Ba₂TiSnO₆ (Fm3̄m), under biaxial strain of +2.4% in the (001) plane
functional: DFT-PBEsol
volume per atom: 14 Å³/atom